First-principles data

At the r²SCAN level, Sr2Bi2O5 [P21/m] (at 600 K) shows a frequency ω at which the normalized cumulative κ$_L$ of 100 nm grains reaches 50% of 41 1/cm and a frequency ω at which the normalized cumulative κ$_L$ of 100 nm grains reaches 90% of 169 1/cm. According to r²SCAN, LaAlH$_6$ [R$\bar{3}$m] has an average volume per atom of 9.7 A^3/atom. At the r²SCAN+U level, Ba2CeSbO6 [C2/m] shows an E$_{hull}$ of 0.0 meV atom⁻¹ and a volumetric mass density of 6.59 g/cm3. According to HSE06 + spin-orbit coupling, CB electrons in BaY$_2$S$_4$ [Pnma] has a thermopower S with 1e+18 carriers/cm³ at 600 K of -514 uV/K, a thermopower S with 1e+19 carriers/cm³ at 600 K of -318 uV/K and a thermopower S with 1e+20 carriers/cm³ at 600 K of -139 uV/K. According to r²SCAN, barium indium oxide (Ba$_2$In$_2$O$_5$) [I$\bar{4}$2m] (remark: signs depend on the cell's orientation) has an ionic contribution to the Pockels coefficient r$_{63}$ of -5.44 pm/V and an ionic contribution to the Pockels coefficient r$_{41}$ of -3.58 pm/V. At the r²SCAN level, CaHgO2 [R-3m] (at 600 K) shows a median mean free path of heat carriers of 21 nm, a median heat-carrier speed of 2.9 km/s and a thermal-conductivity-weighted median phonon lifetime of 8.2 ps. According to r²SCAN, KH$_2$PO$_3$S [Cm] has a piezoelectric stress coefficient e$_{33}$ maximized over crystal orientation of 0.53 C/m², a max. longitudinal piezo coefficient d of 11.2 pC/N, a max. shear d coefficient of 21.0 pC/N, a magnitude of the piezoelectric charge constant under hydrostatic pressure of 9.8 pC/N, a largest longitudinal piezoelectric voltage constant of 182 mV m/N and a maximum thickness-mode electromechanical coupling coefficient k_t² of 7.6 %. According to r²SCAN+rVV10, Mg$_4$Te$_3$Se [R3m] (at 300 K) has a κ$_{ph}$ of 9.2 W/mK, a phonon thermal conductivity of the isotopically pure crystal of 9.7 W/mK, a polycrystalline lattice thermal conductivity (100 nm grain size) of 4.8 W/mK, a thermal diffusivity of the lattice of 7.5 mm²/s, a volumetric heat capacity at constant volume of 1.23 MJ/(m³ K) and a heat-capacity-weighted anharmonic phonon linewidth as a percentage of frequency of 0.94. At the HSE06 + spin-orbit coupling level, CB electrons in cubic rubidium lead trichloride shows a maximum PF/τ at 300 K of 1.7 ×10¹⁰ W/(m K² s), a maximum PF/τ at 600 K of 4.8 ×10¹⁰ W/(m K² s) and a maximum PF/τ at 900 K of 9.8 ×10¹⁰ W/(m K² s). At the r²SCAN level, Zr3AlO [Cmcm] shows an EPC constant λ of 0.41, a relative contribution of the three lowest phonon branches to λ of 19 %, a superconducting T$_c$ of 0.46 K, a T$_c$^aniso of 0.49 K, a critical temperature T$_c$ estimated with McMillan's equation of 0.54 K and a T$_c$^AD of 0.55 K. At the r²SCAN + spin-orbit coupling level, CB electrons in potassium closo-hexaborate (K$_2$B$_6$H$_6$) [Fm$\bar{3}$m] shows a thermopower S with 1e+18 carriers/cm³ at 300 K of -600 uV/K, a thermopower S with 1e+19 carriers/cm³ at 300 K of -403 uV/K, a thermopower S with 1e+20 carriers/cm³ at 300 K of -214 uV/K and a thermopower S with 1e+21 carriers/cm³ at 300 K of -87 uV/K. At the r²SCAN+U level, CaCrF$_5$ [C2/c] shows a frequency of the highest phonon mode of 705 1/cm, a maximum longitudinal phonon frequency at the Gamma point of 705 1/cm, a DOS-weighted average phonon frequency ω$_{av}$ of 293 1/cm, a T$_D$ derived from the average phonon frequency of 561 K, a largest phonon DOS gap of 7 1/cm and a zero-point energy correction of 54.4 meV atom⁻¹.